hybrid DFT (HSE06) run on VCr4Al (space group F-43m, No. 216), Mn-on-Cr substitution, 1/16 substitution finished: substitution energy E_sub = 0.55 eV
hybrid DFT (HSE06) run on Hf2ZnC (space group Cmcm, No. 63), (001) facet, t_film = 4.5 Å (remark: doubtful: it includes the strain energy of another functional's geometry) finished: γ_surf = 1.80 J/m^2